According to DFT-r2SCAN, Ho$_4$RhIn in F$\bar{4}$3m has an unscreened plasma energy of the conduction electrons of 1.23 eV, a ħω of the lowest plasmon of 12.79 eV, a solar-weighted absorptance of an optically thick sample of 43 %, a fraction of daylight transmitted by a 10-nm-thick film of 25 % and an average interband ε₂ between 800 and 2500 nm of 43.
At the DFT-r2SCAN level, NiCu$_2$Au in P4/mmm shows an unscreened plasma energy of the conduction electrons of 5.95 eV, a lowest principal unscreened plasma frequency of 5.62 eV, a localised surface plasmon Q factor (−ε$_1$/ε$_2$) for 633 nm light of 0.61, a solar-weighted absorptance of an optically thick sample of 32 %, a fraction of daylight transmitted by a 10-nm-thick film of 27 % and a hyperbolic bandwidth of 0.00 eV.
At the DFT-r2SCAN level, MgTaFe4 in F-43m shows an unscreened plasma energy of the conduction electrons of 3.32 eV, a ħω of the lowest plasmon of 19.17 eV, a solar-weighted absorptance of an optically thick sample of 40 %, a fraction of daylight transmitted by a 10-nm-thick film of 19 % and an average interband ε₂ between 800 and 2500 nm of 49.
According to DFT-r2SCAN, U$_2$OsAl$_3$ in P6$_3$/mmc has an unscreened plasma energy of the conduction electrons of 2.62 eV, a lowest principal unscreened plasma frequency of 2.54 eV, a ħω of the lowest plasmon of 15.96 eV, a solar-weighted absorptance of an optically thick sample of 42 %, a fraction of daylight transmitted by a 10-nm-thick film of 15 % and a hyperbolic bandwidth of 0.00 eV.